1. adsorbate-free Mo(110) against non-crystalline Si3N4 with 4.3 NH2 and 4.3 NH per square nanometre, initial uptake of bis(acetylacetonato)dioxomolybdenum after the inhibitor acetic acid (100 Pa; a full layer wherever it stays), p_precursor = 10 Pa: transition-state theory on optB88-vdW//r2SCAN+rVV10 (no better than guessing on published processes) (remark: r2SCAN+rVV10 missed its lab check on sticking probabilities; first steps on ideal surfaces, not a film's selectivity; one patch of a glass that a learned potential made; the slab has a lower form; this approach missed its lab check on selectivity; uptake on Si3N4 is rough) log10(R_Mo(110)/R_Si3N4) for uptake at 150 °C 16.9